r2SCAN predicts that TiZn2Ge (space group P4/mmm) (on the lattice of HfZn2Ge) has a phonon-limited resistivity at 300 K of 14.8 μΩ cm.
r2SCAN predicts that AuPdPtMg (space group Pmmm) has a phonon-limited resistivity at 300 K of 7.2 μΩ cm.
PBEsol gives Mo3V3Ge2Si (space group P-62m) a phonon-limited resistivity at 300 K of 103.6 μΩ cm.
r2SCAN gives IrHf2 (space group I4/mmm) a phonon-limited resistivity at 300 K of 18.5 μΩ cm.
PBEsol predicts that Hf2ZrAlC4 (space group Pmmm) has a phonon-limited resistivity at 300 K of 25.2 μΩ cm.
PBEsol gives ZnPSe (space group Pmn21) a phonon-limited resistivity at 300 K of 40.8 μΩ cm.
r2SCAN gives CuAuCa2 (space group Amm2) a phonon-limited resistivity at 300 K of 12.3 μΩ cm.
PBEsol gives MgNiZn (space group Imma) a phonon-limited resistivity at 300 K of 7.8 μΩ cm.
r2SCAN predicts that Zr6Ge2Al (space group P-62m) has a phonon-limited resistivity at 300 K of 96.7 μΩ cm.
PBEsol gives Zn3ZrSc2 (space group P4/mmm) a phonon-limited resistivity at 300 K of 48.3 μΩ cm.
PBEsol gives Cu2SrSi (space group P63/mmc) (on the lattice of CaCu2Si) a phonon-limited resistivity at 300 K of 12.7 μΩ cm.
PBEsol gives ZnTi2Ge (space group I4/mmm) a phonon-limited resistivity at 300 K of 22.0 μΩ cm.